(111)Si/SiO2 structure, Si atom (bonded to 4 O at 1.58 to 1.75 Å; 2.3 Å from the defect's centre; 2.5 Å into the amorphous SiO2 from the interface) at interstitial H (charge +1; 1.2 Å into the amorphous SiO2 from the interface) in a stack
functional: HSE06 ΔSCF
remark: atoms' shifts narrowly missed their lab check; one small model of the interface; a lower structure may be missing; the frozen core made Si's shifts 12% too large in test molecules
core-level Si 2p binding-energy shift (relative to the same atom without the defect): 1.52 eV

diamond cubic Si [Fd-3m], (Sn_Si + H_i) complex, charge -1, atom: Si with 1 H at 1.62 Å, 3 Si at 2.34 Å and 1 Sn at 2.70 Å, 1.6 Å from the defect
functional: r2SCAN ΔSCF
remark: such values missed their lab check; one k-point can split like atoms by about 0.3 eV; the frozen core may make Si's shifts 10 to 20% too large; it gave Si-H's shift the wrong sign
core-level Si 2p binding-energy shift (relative to the perfect crystal): -0.51 eV

SiO2 on the (0001) and (000-1) surfaces of 4H-SiC, Si atom (bonded to 1 N at 1.67 Å and 3 C at 1.89 to 1.90 Å; bonded to the added N; 5.7 Å into the 4H-SiC from the interface at the Si face (0001) of 4H-SiC) at a C vacancy with 3 N in place of 3 Si beside it (charge -3; 3.8 Å into the 4H-SiC from the interface at the Si face (0001) of 4H-SiC) in a stack
functional: PBEsol ΔSCF on HSE06 geometries
remark: atoms' shifts narrowly missed their lab check; one small model of the interface; includes a wider rearrangement of the stack; atoms move off their sites; the frozen core made Si's shifts 12% too large in test molecules
core-level Si 2p binding-energy shift (relative to the mean line inside the 4H-SiC without the defect): -0.85 eV
initial-state part of the Si 2p shift (relative to the mean line inside the 4H-SiC without the defect): -0.92 eV
final-state (screening) part of the Si 2p shift (relative to the mean line inside the 4H-SiC without the defect): 0.07 eV